rearranged form of amorphous Al2O3 with OH, then modified (added HCl: 0.9 per nm²), recoil ejection of Cl from the surface, kick along the outward normal to the Cl atom, which has 1 Cl-Al bond to the surface and lies 0.34 Å below the highest atom, 1.11 nm² cell at 0 K, one trajectory after a recoil of 6.255 eV by r²SCAN molecular dynamics (remark: a learned potential made the glass) -> rise of the Cl (at 8.8 fs) 0.50 Å, rise of the Cl (at 19.3 fs) 1.04 Å, rise of the Cl (at 29.8 fs) 1.53 Å, rise of the Cl (at 41.8 fs) 2.03 Å, rise of the Cl (at 55.3 fs) 2.54 Å
reconstructed amorphous InGaZnO4 with OH, plus 1.7 HCl per nm², recoil ejection of Cl from the surface, outermost Cl atom with 1 Cl-Ga bond to the surface, 5.369 eV recoil along the outward surface normal, 1.16 nm² cell, 0 K, single trajectory by r²SCAN molecular dynamics (remark: a learned potential made the glass) -> rise of the Cl (at 10.3 fs) 0.54 Å, rise of the Cl (at 20.8 fs) 1.03 Å, rise of the Cl (at 32.8 fs) 1.51 Å, rise of the Cl (at 47.8 fs) 2.01 Å, rise of the Cl (at 65.8 fs) 2.50 Å, rise of the Cl (at 86.8 fs) 3.00 Å